Calculated properties

crystal, symmetry, case, theory, lowest ω_opt(Γ) (< 0 if imaginary) [cm-1]
hcp Mg, P63/mmc, +1.5% uniaxial strain along [11-20], GGA-PBEsol, 124.5
lonsdaleite silicon, -, "(0001) biaxial strain, ε = -2.25%", SCC-DFTB (tight binding), 123.8
CuPt-ordered InP₀.₅As₀.₅, -, "(0001) biaxial strain, ε = -1.5%", GFN1-xTB (tight binding), 26.07
LiBaLuTeO6, F-43m, -, r²SCAN, -279.7
Pb3C2Ge, Imm2, -, MACE-MPA-0 (machine-learned potential), 48.55
cubic MgAg₂La, Fm3̄m, -, vdW-DF-C09, 74.88
rhombohedral TiTaNb₂Ru₈, R3m, -, PET-OMat-S (machine-learned potential), -75.81
HfGeSiN4, I212121, -, PET-OMAD-S (machine-learned potential), -25.81
SrAl2SnO6, R32, -, SevenNet-0 (machine-learned potential), -214.0
WTaIr2Co4, Amm2, -, PET-OMat-S (machine-learned potential), 90.75
tetragonal Pr₂AuO₄, I4/mmm, -, SevenNet-l3i5 (machine-learned potential), -93.58
tetragonal LaPrV₂O₆, P4/mmm, -, CHGNet 0.3.0 (machine-learned potential), -127.3